formula & symmetry & case & functional & result & experiment \\
\hline
Fe2 O11 Zn8 & P2 & - & r2SCAN+U & ρ 5.48 g cm⁻³; energy relative to competing phases 115 meV per atom & - \\
Nb3N2 & C2/m & - & r²SCAN & ρ 8.23 g cm⁻³; energy relative to competing phases 26 meV per atom; crystal binding energy relative to isolated atoms 6.92 eV atom⁻¹; total DOS at the Fermi energy 0.32 per eV per atom & - \\
Ga1 Si1 W1 & P4/nmm & - & r²SCAN & ρ 10.86 g cm⁻³; energy relative to competing phases 132 meV per atom; crystal binding energy relative to isolated atoms 5.22 eV atom⁻¹; total DOS at the Fermi energy 0.58 per eV per atom & - \\
O6 Te1 Tl2 & P2/c & - & r2SCAN+rVV10 & ρ 9.15 g cm⁻³; energy relative to competing phases 43 meV per atom; crystal binding energy relative to isolated atoms 3.67 eV atom⁻¹ & - \\
In1 O3 V1 & P21/c & no spin & r2SCAN+U & ρ 3.86 g cm⁻³ & - \\
GaSnO2 & Pna21 & - & r2SCAN+rVV10 & ρ 5.95 g cm⁻³; energy relative to competing phases 255 meV per atom; crystal binding energy relative to isolated atoms 4.50 eV atom⁻¹ & - \\
Bi1 In3 Te6 & P21/c & - & r2SCAN+rVV10 & ρ 6.01 g cm⁻³; energy relative to competing phases 25 meV per atom; crystal binding energy relative to isolated atoms 2.91 eV atom⁻¹ & - \\
TiMnFeAl & F-43m & - & r²SCAN & ρ 5.60 g cm⁻³; energy relative to competing phases 5 meV per atom; crystal binding energy relative to isolated atoms 4.35 eV atom⁻¹; total DOS at the Fermi energy 0.43 per eV per atom & - \\
As1 Cs1 Pb1 Se3 & P213 & - & r²SCAN & ρ 4.66 g cm⁻³; energy relative to competing phases 25 meV per atom; crystal binding energy relative to isolated atoms 3.03 eV atom⁻¹ & - \\
Ni3 Sc3 Y2 & C2/m & - & r²SCAN & ρ 5.00 g cm⁻³; energy relative to competing phases 82 meV per atom; crystal binding energy relative to isolated atoms 4.55 eV atom⁻¹; total DOS at the Fermi energy 0.89 per eV per atom & - \\
Cu4 Ni1 P2 & P63cm & - & r2SCAN+rVV10 & ρ 7.56 g cm⁻³; energy relative to competing phases 95 meV per atom; crystal binding energy relative to isolated atoms 4.17 eV atom⁻¹; total DOS at the Fermi energy 0.50 per eV per atom & - \\
CaMgRh2O5 & P21/m & - & r²SCAN & ρ 6.09 g cm⁻³; energy relative to competing phases 47 meV per atom; crystal binding energy relative to isolated atoms 5.12 eV atom⁻¹ & - \\
Cu1 O7 Ta1 W1 & C2/m & - & r2SCAN+rVV10 & ρ 6.30 g cm⁻³; energy relative to competing phases 184 meV per atom; crystal binding energy relative to isolated atoms 6.10 eV atom⁻¹; total DOS at the Fermi energy 0.09 per eV per atom & - \\
Ca1 Ir1 La2 O6 & Pc & - & r²SCAN & ρ 7.06 g cm⁻³; energy relative to competing phases 123 meV per atom; crystal binding energy relative to isolated atoms 6.10 eV atom⁻¹ & - \\
Fe2 K1 S3 & Cmcm & - & r2SCAN+rVV10 & ρ 3.10 g cm⁻³; energy relative to competing phases -32 meV per atom; crystal binding energy relative to isolated atoms 4.23 eV atom⁻¹ & density 3.1 g/cm³ (rasvumite) \\
NbFe2 & P63/mmc & - & r2SCAN+rVV10 & ρ 8.36 g cm⁻³; energy relative to competing phases 3 meV per atom; crystal binding energy relative to isolated atoms 5.57 eV atom⁻¹; total DOS at the Fermi energy 0.91 per eV per atom & - \\
Fe4 Mg1 P2 & Pnnm & - & r²SCAN & ρ 5.82 g cm⁻³; energy relative to competing phases 104 meV per atom; crystal binding energy relative to isolated atoms 4.17 eV atom⁻¹; total DOS at the Fermi energy 0.34 per eV per atom & - \\
Ni1 O5 Sr3 & P4/mmm & - & r2SCAN+U & ρ 5.33 g cm⁻³; energy relative to competing phases 35 meV per atom; total DOS at the Fermi energy 0.52 per eV per atom & - \\
Au1 Ga1 Hf1 O3 & R-3m & - & r²SCAN & ρ 9.71 g cm⁻³; energy relative to competing phases 262 meV per atom; crystal binding energy relative to isolated atoms 5.77 eV atom⁻¹; total DOS at the Fermi energy 0.06 per eV per atom & - \\
In1 Te2 & Pnma & - & r2SCAN+rVV10 & ρ 6.18 g cm⁻³; energy relative to competing phases 110 meV per atom; crystal binding energy relative to isolated atoms 2.80 eV atom⁻¹; total DOS at the Fermi energy 0.02 per eV per atom & - \\
Be1 Cd4 O5 & P1 & - & r²SCAN & ρ 7.09 g cm⁻³; energy relative to competing phases 150 meV per atom; crystal binding energy relative to isolated atoms 3.68 eV atom⁻¹ & - \\
chalcopyrite BeSiN2 & - & - & r²SCAN & ρ 3.24 g cm⁻³; energy relative to competing phases -143 meV per atom; crystal binding energy relative to isolated atoms 5.90 eV atom⁻¹ & BeSiN2 (wurtzite, P63mc): density 3.24 g/cm³ (X-ray density) \\
B1 O1 Ti3 & Cmcm & - & r²SCAN & ρ 4.90 g cm⁻³; energy relative to competing phases 56 meV per atom; crystal binding energy relative to isolated atoms 6.11 eV atom⁻¹; total DOS at the Fermi energy 0.42 per eV per atom & - \\
B4 Co4 La1 Th1 & F222 & - & r²SCAN & ρ 8.52 g cm⁻³; energy relative to competing phases 56 meV per atom; crystal binding energy relative to isolated atoms 5.76 eV atom⁻¹; total DOS at the Fermi energy 0.49 per eV per atom & - \\